First-principles data

We ran r2SCAN ΔSCF on r2SCAN+rVV10 geometries on a surface Hf atom (bonded to 6 O, and to F of the adsorbate; 0.9 Å below the adsorbate-free surface's top heavy atom; one of 3 alike) beside reacted SF4 (split into F3S (on Hf and O) and F (on Hf)) on bare monoclinic-phase HfO2 (-111) substrate (coverage 0.76 per nm²) (remark: its lab check passed, but had no case like this; other products may be lower; less sure for a transition metal in a compound) and found that its Hf 4f7/2 relative binding energy (substrate line set to zero) is 0.12 eV, its Hf 4f7/2 BE shift from the substrate line (initial-state part only) is -0.07 eV and its final-state relaxation term in BE(Hf 4f7/2) − BE(substrate Hf 4f7/2) is 0.19 eV.